First-principles data

| compound | case | method | remark | Ga 2p3/2 core ionization energy (relative to the vacuum level of the surface with no adsorbate, calibrated using one experimental peak) [eV] |
|---|---|---|---|---|
| β-Ga2O3 (010) surface without adsorbates | surface Ga atom (bonded to 4 O; 0.1 Å below the adsorbate-free surface's top heavy atom; one of 2 alike) beside reacted B2H6 (split into B2H5 (on O) and H (on Ga)), surface concentration Γ = 0.73 nm⁻² | HSE06 ΔSCF on r2SCAN+rVV10 geometries | its lab check passed, but had no case like this; the surface is metastable, as it has a lower form; its calibration, in a metal, may not carry over; other products may be lower | 1123.34 |
| α-cristobalite SiO2(101) surface with 4.9 single silanol groups per nm² | Ga atom (bonded to 3 Br, and to O of the surface) of intact adsorbed GaBr3, surface concentration Γ = 0.61 nm⁻² | PBEsol ΔSCF on r2SCAN+rVV10 geometries | its lab check passed, but had no case like this; its calibration, in a metal, may not carry over | 1124.15 |
| clean GaN(10-10) | surface Ga atom (bonded to 3 N, and to C of the adsorbate; 0.1 Å above the adsorbate-free surface's top heavy atom) beside intact adsorbed CO, surface concentration Γ = 1.01 nm⁻² | PBEsol ΔSCF on r2SCAN+rVV10 geometries | its lab check passed, but had no case like this; its calibration, in a metal, may not carry over | 1121.85 |